Simulation summary

A Zn atom (neighbours O at 1.85, 1.85 and 2.09 Å; H at 1.68 Å; nearest metal Ga at 3.10 Å; 1.68 Å from the defect) at interstitial H (charge 0; as H on metal; nearest metals Zn at 1.7 Å, Ga at 2.0 Å, Zn at 3.3 Å, Zn at 3.7 Å and In at 3.7 Å) in underdense amorphous InGaZnO<sub>4</sub> of density 4.75 g/cm³ was studied in LAK on r²SCAN geometries (remark: a learned potential made the glass; the structure isn't a minimum in HSE06; this form is never the stable one in HSE06), where its s contribution to the local spin moment in the PAW sphere equals -0.017 electrons, its p-orbital spin population in the atom's PAW sphere equals 0.004 electrons and its d-orbital spin population in the atom's PAW sphere equals 0.108 electrons.